Calculated properties

DD-RSH-CAM gives Au at an interstitial site in monoclinic As₂Te₃ (remark: this charge state isn't settled) a closest gold–arsenic distance, charge state +1 of 2.60 Å and a closest gold–arsenic distance, charge state -1 of 2.56 Å.